Simulation summary

L12 Rh3Zr (space group Pm-3m, #221) by r²SCAN → lattice constant a 3.930 Å; vs experiment: a = 3.928 Å (Cu3Au-type, zirconium-rich end of homogeneity range)
gas-phase reaction Ru(acac)2(CO) + SiH3OH → RuH(OSiH3)(acac)2(CO), second reactant: a molecular model of a lone silanol, in its smallest model; surface modeled: silica; acac: acetylacetonate by ωB97X-D3(BJ) (remark: the product's new H bridges the metal and a ligand's carbon; a species has a lower, rearranged form) → H-O distance (broken bond, in the product) 3.44 Å, H-O Mayer bond order (broken bond, in the product) 0.03, Ru-H distance (new bond in the product) 1.62 Å, Ru-H Mayer bond order (new bond in the product) 0.58, Ru-O distance (new bond in the product) 1.94 Å, Ru-O Mayer bond order (new bond in the product) 0.67